optB88-vdW//rev-vdW-DF2 run on Me-amd adsorbed on Ni-terminated δ-Ni2Si(100) (axes b < a < c), Me-amd: N,N'-dimethylacetamidinate (remark: the same calculation in rev-vdW-DF2 missed its lab check) finished: ΔE_f (vs. CH4(g), NH3(g), H2(g)) = 2.79 eV
DD-PBE0 run on interstitial F in amorphous InGaZnO4 (cooled at 270 K/ps), at a site where it rests at charge -1 as a fluoride ion, with F bonded to Ga at 1.98 Å, In at 2.18 Å, Fermi level at the conduction band minimum, against ½F2 (remark: a learned potential made the glass; not checked against measurements; one site in one model) finished: E^f (q = -1) = -3.78 eV
optB88-vdW//rev-vdW-DF2 run on NH2 on Rh(111) in the presence of preadsorbed acac (1.3 ligands/nm²), 1.57 nm² cell, acac: acetylacetonate (remark: the same calculation in rev-vdW-DF2 missed its lab check on clean surfaces) finished: formation energy relative to NH3(g) and H2(g) = -0.51 eV
RPBE//rev-vdW-DF2 run on TiNBr adsorbate on the N/Ti-terminated TiN(100) facet (remark: the same calculation in rev-vdW-DF2 missed its lab check) finished: formation energy relative to Ti(s), HBr(g), NH3(g) and H2(g) = -1.08 eV